{"compound": "Si(100)-(2×1), with one Br on each dimer atom", "system": "etch step (*Si)2(*SiBr)SiBr + MeOH(g) → (*Si)2(*SiBr)Si(OCH3) + HBr(g) (MeOH replacing Br), 1.18 nm² cell", "method": "r2SCAN+rVV10", "remark": "not checked against measurements", "adsorption energy ΔE_ads of the unreacted species (more negative = more strongly bound) [eV]": -0.24, "reaction energy from separated reactants to separated products [eV]": 0.08, "reaction energy before product desorption (relative to isolated reactants) [eV]": -0.14, "energy required to desorb the volatile reaction product [eV]": 0.23}
{"compound": "asymmetric-dimer Si0.5Ge0.5(100)-p(2×2) dosed from the pristine state to 9.8 adsorbed Cl per nm²", "system": "removal of one surface atom as SiCl4(g), 1.23 nm² cell", "method": "HSE06//r2SCAN+rVV10", "remark": "not checked against measurements; a rebuilt layer, which a real surface needn't reach; an upper bound; one random arrangement of the alloy", "lowest-energy removal cost among the sites examined, any ligands taken off the surface [eV]": 0.47}
{"compound": "reaction Si3H8* + Cl* → SiH3SiH2SiH2* + HCl* on Co/Si-terminated CoSi(100) precovered with 8.5 Cl per nm²", "system": "1.17 nm² cell", "method": "RPBE//rev-vdW-DF2", "remark": "the surface itself rearranges; it may split as it lands; the layer rearranges into a higher form than its reference, and a lower one may exist; the barrier may be too high, as the path starts above the reactants' lowest state", "E_TS − E_IS, with the reactants adsorbed separately as the initial state [eV]": 2.91}
{"compound": "P on the Mo site at the metastable configuration of the tetragonal MoSi2(110)/α-quartz SiO2(0001) coincidence interface, quartz O-terminated", "system": "one solute atom per 1.59 nm², matched at 9:7 surface cells, rotated by 19°, SiO2 strained by 4.4% and 4%", "method": "RPBE", "remark": "not checked against measurements; an idealized interface, with no sites tried inside the SiO2; the partner has distorted; the clean interface may be only metastable", "energy change on moving the solute from a substitutional site in bulk MoSi2 to the most stable segregation site [eV]": -6.43}
{"compound": "gaseous BMe2(NH3)", "system": "name: amminedimethylboron", "method": "binary-encounter-Bethe (BEB) theory on G0W0 levels//ωB97X-D3(BJ)", "remark": "not checked against measurements", "σ_ion (total, electron impact, 50 eV) [Å²]": 13.0, "σ_ion (total, electron impact, 70 eV) [Å²]": 13.3, "σ_ion (total, electron impact, 100 eV) [Å²]": 12.7, "σ_ion (total, electron impact, 200 eV) [Å²]": 9.72, "σ_ion (total, electron impact, 500 eV) [Å²]": 5.57, "σ_ion (total, electron impact, 1000 eV) [Å²]": 3.35}
{"compound": "aqueous cleavage of the Ge-Si bond of GeH2-Si on an edge of a ten-atom cage cut from silicon and capped with H, as on a (100) face, with Si elsewhere (a cluster model of SiGe) by HF2⁻", "system": "3 further explicit waters, etchant at 1 mol/L, direct path with no adduct", "method": "LC-ωPBE-D3(BJ)/SMD//B3LYP-D4", "remark": "this method missed its lab check; ωB97M-V's barriers for Ge and SiGe are far above those from measured etch rates", "activation free energy at 25 °C (largest rise from the reactants or any earlier minimum) [kJ/mol]": 172.7, "log10 of the pseudo-first-order Eyring rate constant per bond in s⁻¹ at 25 °C and 1 mol/L etchant": -17.5}
{"compound": "aqueous Sn–N bond cleavage by H2O in SnF3-NHSn(OH)3 (oxidized Sn nitride surface cluster)", "system": "3 further explicit waters, in pure water, hydrolysis", "method": "ωB97M-V/SMD//B3LYP-D4", "remark": "this method missed its lab check; the metal has fewer neighbors than in many solids, so may react far more easily than its film; the metal may hold too few waters; ωB97M-V's barriers on metals are below measured ones; forms with a further bridge, which can be much lower, were left out", "activation free energy at 25 °C (largest rise from the reactants or any earlier minimum) [kJ/mol]": 84.0, "common logarithm of the transition-state theory (TST) rate per bond per second in pure water at 25 °C": -1.9}
{"compound": "gaseous VF", "system": "name: vanadium monofluoride", "method": "binary-encounter-Bethe (BEB) theory on G0W0 levels//ωB97X-D3(BJ)", "remark": "not checked against measurements", "σ_max (total electron-impact ionization) [Å²]": 5.93, "energy of the electron-impact ionisation cross-section maximum [eV]": 88}
{"compound": "an O vacancy near the interface of amorphous Al2O3 on ZnO(11-20)", "system": "5.3 Å into the amorphous Al2O3 from interface 1, total charge 0, reaction: the O vacancy + H2 → 2 H on its cations", "method": "hybrid DFT (HSE06)", "remark": "one path at one site in one model; not checked against measurements", "forward barrier height [eV]": 0.76, "activation energy for the reverse reaction, E_a,r [eV]": 1.80, "E_FS − E_IS [eV]": -1.04}
{"compound": "O vacancy holding one H in amorphous In-Si oxide (In:Si = 14:1)", "system": "charge +1, with H bonded to In at 1.87 Å, In at 2.10 Å, and 2.66 Å from the nearest O", "method": "DFT (r2SCAN)", "remark": "a learned potential made the glass; this method's wavenumbers just missed their lab check", "highest harmonic wavenumber of H [cm⁻¹]": 1399, "QTAIM charge of H [e]": -0.49}
{"compound": "α-cristobalite SiO2(101) surface with a single-silanol density of 4.9 nm⁻²", "system": "reaction O-Sb(NMe2)2* + H2O → O-Sb(NMe2)(OH)* + HNMe2 (co-reactant's ligand exchange; following O-H* + Sb(NMe2)3 → O-Sb(NMe2)2* + HNMe2; the grafted Sb is bonded to one O of the surface), 1.63 nm² cell", "method": "rev-vdW-DF2//r2SCAN+rVV10", "remark": "r2SCAN+rVV10 missed its lab check on barriers; a higher saddle may lie on the way; other bonds change too; the saddle covers only a later part of the step; the saddle covers only part of the step", "E_a,rev (from adsorbed products) [eV]": 0.38}
{"compound": "adsorbate-free β-phase Ga2O3(010)", "system": "ordered monolayer of the sulfonic acid C8H18O3S (R-SO3H → RSO3* + H*, R = octyl, H* on a surface anion), 2.91 molecules per nm², 2 per cell", "method": "optB88-vdW on rev-vdW-DF2 geometries", "remark": "this kind of calculation missed its lab check; such changes were mostly too negative", "coating-induced work function change Δφ from the vacuum level shift under flat-band conditions [eV]": -0.48}